hexagonal gallium(III) nitride, Ge dopant on a N site, charge +1, spin 1, about C3v symmetry, nucleus: Ga with 4 N at 1.94 to 1.96 Å, 3.75 Å from the atom with the most spin, mean of 3 alike
functional: r2SCAN on HSE06 geometries
CQ(⁶⁹Ga): -3.84 MHz
Voronoi spin population of the atom: -0.002 electrons